Compound & Space group & Case & Functional & Remark & Result \\
\hline
MgMn2NbO6 & P1 & - & r2SCAN+rVV10 & - & mean atomic volume 11 Å³/atom \\
double perovskite CoO$_{6}$ReSr$_{2}$ & - & - & r2SCAN & doubtful & total magnetic moment per atom 0.2 Bohr magnetons per atom \\
Ta2GaSe2 & R-3m & -1.5% biaxial strain in the (0001) plane & rev-vdW-DF2 & - & mean atomic volume 19 Å³/atom \\
ordered Ge$_{0.625}$Si$_{0.375}$ & P$\bar{4}$m2 & - & r2SCAN & - & elastic stiffness c33 142.3 GPa; elastic stiffness c44 73.16 GPa; Poisson's ratio (Hill) 0.205; calculated Vickers hardness (empirical relation) 9.181 GPa; v$_L$ (polycrystal) 6.189 km s⁻¹; polycrystalline shear wave velocity 3.770 km s⁻¹ \\
Nb$_3$MoRu$_2$ & P4/mmm & - & r2SCAN & - & compression modulus 241 GPa \\
Cu4NiCd & P4/mmm & on the lattice of Pt4NiCd & LDA & - & theoretical energy gap 0.0 eV \\
B2 RuAl & Pm-3m & +3% shear strain between [001] and [110] & AM05 & - & density of states within about 0.2 eV of the Fermi energy 0.770 states/eV per atom; avg. Fermi velocity v$_F$ 5.689 10⁵ m/s; elastic strain energy 5.303 meV per atom; tangential stress 4.321 GPa \\
CaIn$_2$Te$_4$ & I422 & -4.5% (001) biaxial strain & revTPSS & - & harmonic average of the effective mass of holes over crystal directions 0.400 m₀ \\
SrSnO$_3$ & Imma & ε_[010] = +1.2%, uniaxial & MACE-MPA-0 (machine-learned potential) & - & elastic strain energy 1.182 meV per atom; σ$_{uniaxial}$ (tensile > 0) 2.267 GPa \\
AgGa$_4$AlSe$_8$ & P$\bar{4}$2m & lattice parameters set to AgIn$_4$AlSe$_8$ values & MACE-MPA-0+D3(BJ) (machine-learned potential) & - & shear modulus (VRH average) 15.61 GPa; Young's modulus (Voigt–Reuss–Hill average) 36.28 GPa; elastic stiffness c11 37.74 GPa; elastic stiffness c12 10.78 GPa; elastic stiffness c13 10.47 GPa; elastic stiffness c33 24.96 GPa \\
K2I3BrF2 & I4mm & - & PBEsol & - & mean atomic volume 31 Å³/atom \\
Sc5Ga3N8 & Cmm2 & - & PET-OMat-S (machine-learned potential) & - & compression modulus 194 GPa \\